First-principles data

We ran RPBE on r2SCAN+rVV10 geometries on a shorted capacitor of polar (Pca21) Hf0.5Zr0.5O2 (001) between Ta-ended TaN(111) electrodes (8 cation planes thick, ordered alloy, rock-salt TaN strained to fit the film, abrupt single-domain model, polarization counted from cubic fluorite, with 1/2 O added and 1/2 H added for each outermost cation at its top interface, polarized away from the top interface) (remark: not checked against measurements; an electrode reconstructed; an electrode reconstructed in the reference capacitor; includes any change in the interface's reconstruction) and found that its ΔE (stoichiometric to hydroxylated interface, O₂ and H₂ references, 0 K, uncorrected) is -4.38 eV per OH added.

When a Pca2_1 Hf₀.₅Zr₀.₅O₂(111) ferroelectric capacitor with Pt(111) electrodes under short-circuit boundary conditions (6 cation planes thick, ordered alloy, fcc Pt strained to fit the film, abrupt single-domain model, polarization counted from cubic fluorite, with 1/2 O added and 1/2 H added for each outermost cation at its top interface, polarized toward the top interface) is calculated with LDA on r2SCAN+rVV10 geometries (remark: not checked against measurements; an electrode reconstructed; an electrode reconstructed in the reference capacitor; includes any change in the interface's reconstruction), the ΔE (stoichiometric to hydroxylated interface, O₂ and H₂ references, 0 K, uncorrected) is -2.75 eV per OH added.